With rev-vdW-DF2, we obtain for H₂O on (CH₃)₃CN-precovered Mo(110) (2.9 (CH₃)₃CN/nm²) (1.75 nm² cell) a shortest interfacial O–Mo bond, adsorbate O to surface Mo of 2.37 Å and an O–H bond length in the adsorbate of 0.98 Å.